First-principles data

formula & symmetry & case & theory & remark & result \\
\hline
bare monoclinic HfO2(-111) & - & C atom (in C9H21O3Ti; bonded to H, O and 2 C; one of 3 alike) of the adsorbed product of the step Ti(OiPr)4 → Ti(OiPr)3* + OiPr*, coverage 0.76 per nm² & r²SCAN ΔSCF on r²SCAN+rVV10 geometries & not checked against measurements; the product may have lower forms & core-level C 1s binding-energy shift (relative to C bonded to H, O and 2 C in gaseous Ti(OiPr)4) 0.02 eV; initial-state part of the C 1s shift (relative to C bonded to H, O and 2 C in gaseous Ti(OiPr)4) 1.04 eV; final-state (screening) part of the C 1s shift (relative to C bonded to H, O and 2 C in gaseous Ti(OiPr)4) -1.02 eV \\
hydroxylated ($\bar{1}$11) surface of monoclinic ZrO$_2$ (2.3 terminal OH/nm², 2.3 bridging OH/nm², 2.3 H$_2$O/nm²) & - & C atom (in C2H6Ga; bonded to 3 H and Ga; one of 2 alike) of the adsorbed product of the step O-H* + GaMe3 → O-GaMe2* + CH4, adsorbate coverage of 0.75 per nm² & HSE06 ΔSCF on r²SCAN+rVV10 geometries & not checked against measurements; the product may have lower forms & ΔBE(C 1s) vs. C bonded to 3 H and Ga in GaMe3(g) -1.30 eV \\
amorphous Si3N4 with 4.3 F and 4.3 NH per nm² & - & C atom (bonded to 3 H and C) of intact adsorbed EtOH, coverage 0.86 per nm² & PBEsol ΔSCF on r²SCAN+rVV10 geometries & not checked against measurements; one small patch, and a learned potential made the glass; the surface is metastable, as it has a lower form & core-level C 1s binding-energy shift relative to C bonded to 3 H and C in gaseous EtOH -0.05 eV \\
GaN(10$\bar{1}$0) (clean surface) & - & C atom (in C2H6N; bonded to 3 H and N; one of 2 alike) of the adsorbed product of the step Hf(NMe2)4 → Hf(NMe2)3* + NMe2*, adsorbate coverage of 1.01 per nm² & r²SCAN ΔSCF on r²SCAN+rVV10 geometries & not checked against measurements; the product may have lower forms & core-level C 1s binding-energy shift relative to C bonded to 3 H and N in gaseous Hf(NMe2)4, a mean over 8 such atoms -0.57 eV; ΔBE_initial(C 1s) vs. C bonded to 3 H and N in gas-phase Hf(NMe2)4, 8-atom mean 0.84 eV; C 1s CLS final-state contribution (ref. C bonded to 3 H and N, gaseous Hf(NMe2)4, mean over 8 such atoms) -1.41 eV \\
SiO$_2$/4H-SiC (polar faces) & - & C atom (bonded to 4 Si at 1.77 to 1.87 Å; 2.8 Å from the defect's centre; 1.6 Å into the 4H-SiC from the interface at the Si face (0001) of 4H-SiC) at interstitial H (charge +1; 1.1 Å into the amorphous SiO2 from the interface at the Si face (0001) of 4H-SiC) in a stack & HSE06 ΔSCF & atoms' shifts narrowly missed their lab check; one small model of the interface & C 1s chemical shift relative to the same atom in the absence of the defect 1.61 eV \\
InGaZnO$_4$ (amorphous, 6.9 surface OH per nm²) & - & C atom (bonded to H and 2 C; one of 5 alike) of intact adsorbed aniline, adsorbate coverage of 0.86 per nm² & PBEsol ΔSCF on r²SCAN+rVV10 geometries & not checked against measurements; one small patch, and a learned potential made the glass; the surface is metastable, as it has a lower form & C 1s BE shift vs. C bound to H and 2 C in aniline vapor, averaged over 5 such atoms -0.20 eV \\
bare Mo(110) & - & C atom (bonded to 3 H, and to 3 Mo of the surface) of intact adsorbed CH3, coverage 0.89 per nm² & r²SCAN ΔSCF on r²SCAN+rVV10 geometries & not checked against measurements & C 1s BE shift from C with 4 bonded H neighbors in CH$_4$ vapor (WF of the adsorbate-free surface added) -2.03 eV; C 1s binding-energy shift excluding final-state relaxation, with the pre-adsorption surface work function added (reference: C bonded to 4 H in gas-phase CH$_4$) 2.07 eV; final-state (FS) term of the C 1s CLS (ref. C bound to 4 H in CH$_4$ gas, adsorbate-free surface WF added) -4.10 eV \\
clean a-Al$_2$O$_3$ slab & - & C atom (bonded to H and 2 C; one of 5 alike) of intact adsorbed aniline, adsorbate coverage of 0.90 per nm² & PBEsol ΔSCF on r²SCAN+rVV10 geometries & not checked against measurements; one small patch, and a learned potential made the glass & C 1s BE shift vs. C bound to H and 2 C in aniline vapor, averaged over 5 such atoms 0.85 eV \\
pristine tungsten (110) substrate & - & C atom (bonded to 3 H and C, and to W of the surface; one of 2 alike) of intact adsorbed acetylacetone (enol), adsorbate coverage of 0.88 per nm² & PBEsol ΔSCF on r²SCAN+rVV10 geometries & not checked against measurements & core-level C 1s binding-energy shift (relative to C bonded to 3 H and C in gaseous Hacac, a mean over 2 such atoms, after adding the adsorbate-free surface's work function) -1.16 eV \\
4H-SiC & P63mc & interstitial Rh, 4H polytype, charge -1, atom: C with 4 Si at 1.75 to 2.03 Å and 1 Rh at 2.07 Å, 2.1 Å from the defect & HSE06 ΔSCF on r²SCAN geometries & such values missed their lab check & carbon 1s core-electron binding energy minus its value at the same site in the defect-free lattice -0.53 eV; ΔE$_B$(C 1s) relative to the perfect-crystal C site average -0.51 eV \\
pristine copper (111) substrate & - & C atom (bonded to 3 H and C; one of 3 alike) of intact adsorbed (3-aminopropyl)triethoxysilane, adsorbate coverage of 0.67 per nm² & RPBE ΔSCF on r²SCAN+rVV10 geometries & not checked against measurements & core-level C 1s binding-energy shift (relative to C bonded to 3 H and C in gaseous APTES, after adding the adsorbate-free surface's work function) -0.94 eV \\
pristine rhodium (111) substrate & - & C atom (bonded to 3 H and C; one of 3 alike) of intact adsorbed tBuOH, adsorbate coverage of 1.01 per nm² & RPBE ΔSCF on r²SCAN+rVV10 geometries & not checked against measurements & core-level C 1s binding-energy shift (relative to C bonded to 3 H and C in gaseous tBuOH, after adding the adsorbate-free surface's work function) -0.93 eV \\
Ge(100)-2×1 surface saturated with H–Ge–Ge–OH dimers, all oriented the same way within a row & - & C atom (in C2H5Zn; bonded to 3 H and C) of the adsorbed product of the step O-H* + ZnEt2 → O-ZnEt* + C2H6, adsorbate coverage of 0.78 per nm² & PBEsol ΔSCF on r²SCAN+rVV10 geometries & not checked against measurements; the product may have lower forms & core-level C 1s binding-energy shift relative to C bonded to 3 H and C in gaseous ZnEt2 -0.98 eV \\
Si(100)-2×1 surface saturated with H–Si–Si–OH dimers, all oriented the same way within a row & - & C atom (in C16H41HfN4; bonded to 2 H, N and C; one of 8 alike) of reacted Hf(NEt2)4 (turned into C16H41HfN4 (with H from the slab, on O)), adsorbate coverage of 0.42 per nm² & HSE06 ΔSCF on r²SCAN+rVV10 geometries & not checked against measurements; the surface is metastable, as it has a lower form; other products may be lower & core-level C 1s binding-energy shift (relative to C bonded to 2 H, N and C in gaseous Hf(NEt2)4, a mean over 8 such atoms) -0.70 eV \\
monoclinic HfO2(001) between Ti3AlC(001) electrodes & - & C atom (bonded to 5 Ti at 2.00 to 2.11 Å; 2.0 Å from the defect's centre; 2.2 Å into the electrode from the electrode's other outer plane) at a Ti vacancy (4.1 Å into the electrode from the electrode's outer plane) in a stack & LAK ΔSCF on r²SCAN geometries & atoms' shifts narrowly missed their lab check; one small model of the interface; the stack's own moments are left out & C 1s chemical shift relative to the same atom in the absence of the defect -0.45 eV \\
hydroxylated wurtzite ZnO(10$\bar{1}$0) (OH_t 3.0 nm⁻², OH_br 3.0 nm⁻², H$_2$O 3.0 nm⁻²) & - & C atom (in C5HF6O2; bonded to H and 2 C) of reacted hexafluoroacetylacetone (enol) (split into C5HF6O2 (on Zn) and H (on O)), adsorbate coverage of 0.75 per nm² & r²SCAN ΔSCF on r²SCAN+rVV10 geometries & not checked against measurements; other products may be lower & ΔE$_B$(C 1s) relative to C bound to H and 2 C in gaseous H(hfac) -2.20 eV; initial-state part of the C 1s shift (relative to C bonded to H and 2 C in gaseous Hhfac) -0.94 eV; final-state (screening) part of the C 1s shift (relative to C bonded to H and 2 C in gaseous Hhfac) -1.26 eV \\
bare Ru(0001) & - & C atom (bonded to O and Cr, and to 3 Ru of the surface; one of 3 alike) of intact adsorbed Cr(CO)6, coverage 0.99 per nm² & PBEsol ΔSCF on r²SCAN+rVV10 geometries & not checked against measurements; at best metastable, as a reacted form is lower & C 1s CLS with the bare substrate's work function added, vs. gaseous Cr(CO)$_6$ (C site bonded to O and Cr) -2.93 eV \\
hydroxylated anatase TiO$_2$ (001) facet with 4.7 singly coordinated OH groups per nm² & - & C atom (in C6H18N3O3Ti; bonded to 2 H, N and O) of the adsorbed product of the step O-Ti(NMe2)3* + O3 → O-Ti(NMe2)2(NMeCH2-OOOH)* (earlier: Ti(NMe2)4 binds at O-H and loses NMe2 as HNMe2), adsorbate coverage of 0.78 per nm² & r²SCAN ΔSCF on r²SCAN+rVV10 geometries & not checked against measurements; the real surface's full reconstruction is left out; the product may have lower forms & C 1s binding energy shift with respect to C bonded to 3 H and N in gaseous tetrakis(dimethylamido)titanium, average of 8 such atoms 1.25 eV; initial-state part of the C 1s shift (relative to C bonded to 3 H and N in gaseous Ti(NMe2)4, a mean over 8 such atoms) 2.57 eV; final-state (screening) part of the C 1s shift (relative to C bonded to 3 H and N in gaseous Ti(NMe2)4, a mean over 8 such atoms) -1.32 eV \\
rutile SnO$_2$(110) bearing terminal and bridging OH at 4.7 and 4.7 nm⁻² respectively & - & C atom (in CH4GaO; bonded to 3 H and Ga) of the adsorbed product of the step O-GaMe2* + H2O → O-GaMe(OH)* + CH4 (earlier: GaMe3 binds at O-H and loses Me as CH4), adsorbate coverage of 0.78 per nm² & HSE06 ΔSCF on r²SCAN+rVV10 geometries & not checked against measurements; the product may have lower forms & ΔBE(C 1s) vs. C bonded to 3 H and Ga in GaMe3(g) -0.22 eV \\
TMS-functionalized α-cristobalite SiO$_2$(101) with 2.4 O-TMS and 2.4 OH per nm² & - & C atom (in a molecule with no bond to the surface; bonded to 3 H and N; one of 6 alike) of intact adsorbed SiH(NMe2)3, adsorbate coverage of 0.61 per nm² & PBEsol ΔSCF on r²SCAN+rVV10 geometries & not checked against measurements; one of several forms of this termination & C 1s BE shift relative to C coordinated to 3 H and one N in tris(dimethylamino)silane (TDMAS) vapor -0.87 eV \\
cubic diamond (C) & - & aluminum–arsenic complex (Al$_{\mathrm{C}}$–As$_{\mathrm{C}}$), charge +2, atom: C with 3 C at 1.52 to 1.55 Å and 1 As at 1.83 Å, 1.8 Å from the defect & r²SCAN ΔSCF & such values missed their lab check; one k-point can split like atoms by about 0.3 eV & C 1s core-electron binding energy shift (ΔCEBE) relative to the pristine lattice 0.93 eV; initial-state C 1s binding-energy shift with respect to the pristine crystal 1.20 eV; final-state term of the C 1s CLS (referenced to the defect-free bulk) -0.27 eV \\
gaseous butanol (BuOH) & - & C atom (bonded to 2 H, O and C), isolated-molecule calculation & all-electron r²SCAN ΔSCF on r²SCAN+rVV10 geometries & - & C 1s BE shift from C with 4 bonded H neighbors in CH$_4$ vapor 1.22 eV \\
GaAs(110) (clean surface) & - & C atom (in C2H5; bonded to 3 H and C) of reacted GaEt3 (split into C4H10Ga (on As) and C2H5 (on Ga)), adsorbate coverage of 0.74 per nm² & HSE06 ΔSCF on r²SCAN+rVV10 geometries & not checked against measurements; other products may be lower & C 1s chemical shift ΔE$_b$ against C with 3 H and one C as neighbours in triethylgallium vapour -1.08 eV \\
InP(110) (clean surface) & - & C atom (in C2H6In; bonded to 3 H and In; C-In 2.17 Å) of reacted InMe3 (split into C2H6In (on In and P) and CH3 (on P)), adsorbate coverage of 0.68 per nm² & HSE06 ΔSCF on r²SCAN+rVV10 geometries & not checked against measurements; other products may be lower & C 1s binding energy shift with respect to C bound to 3 H and one In in gaseous trimethylindium -1.43 eV \\
clean, dimerized Si$_{0.5}$Ge$_{0.5}$(100) with p(2x2) dimer buckling & - & C atom (in C8H13Pt; bonded to 3 H and Pt; C-Pt 2.06 Å) of reacted Pt(MeCp)Me3 (split into C8H13Pt (on Ge and Si) and CH3 (on Si)), adsorbate coverage of 0.82 per nm² & HSE06 ΔSCF on r²SCAN+rVV10 geometries & not checked against measurements; one random arrangement of the alloy; other products may be lower & core-level C 1s binding-energy shift (relative to C bonded to 3 H and Pt in gaseous Pt(MeCp)Me3) -0.18 eV \\
bare AlN(10-10) & - & C atom (bonded to 3 H and C; 2.4 Å above the adsorbate-free surface's top heavy atom; one of 2 alike) of intact adsorbed AlEt3, coverage 1.08 per nm² & r²SCAN ΔSCF on r²SCAN+rVV10 geometries & not checked against measurements; partly dissociated, with a bond stretched by over 18%; at best metastable, as a reacted form is lower & C 1s chemical shift ΔE$_b$ against C with 3 H and one C as neighbours in a free triethylaluminium (TEAl) molecule -0.49 eV; initial-state C 1s CLS vs. C bonded to 3 H and C in gas-phase AlEt3 1.11 eV; final-state relaxation contribution to the C 1s core-level binding-energy shift vs. gaseous AlEt3 (C bonded to 3 H and C) -1.60 eV \\
RuAl(110) (clean surface) & - & C atom (bonded to H and 2 C, and to Ru of the surface; one of 3 alike) of intact adsorbed pyridine, adsorbate coverage of 1.00 per nm² & RPBE ΔSCF on r²SCAN+rVV10 geometries & not checked against measurements & core-level C 1s binding-energy shift (relative to C bonded to H and 2 C in gaseous pyridine, a mean over 3 such atoms, after adding the adsorbate-free surface's work function) -1.95 eV \\
pristine cobalt (0001) substrate & - & C atom (bonded to H and 2 C, and to Co of the surface; C-C 1.42 to 1.44 Å, C-surface Co 2.04 Å; one of 3 alike) of intact adsorbed aniline, adsorbate coverage of 1.19 per nm² & PBEsol ΔSCF on r²SCAN+rVV10 geometries & not checked against measurements & core-level C 1s binding-energy shift (relative to C bonded to H and 2 C in gaseous aniline, a mean over 3 such atoms, after adding the adsorbate-free surface's work function) -0.22 eV \\
adsorbate-free In$_2$O$_3$(111) in the bixbyite structure & - & C atom (bonded to 2 H, C and S) of intact adsorbed EtSH, adsorbate coverage of 0.56 per nm² & r²SCAN ΔSCF on r²SCAN+rVV10 geometries & not checked against measurements; at best metastable, as a reacted form is lower & core-level binding-energy shift of C 1s with respect to C bonded to 2 H, C and S in EtSH vapor -0.27 eV; initial-state part of the C 1s shift (relative to C bonded to 2 H, C and S in gaseous EtSH) 1.25 eV; final-state (screening) part of the C 1s shift (relative to C bonded to 2 H, C and S in gaseous EtSH) -1.52 eV \\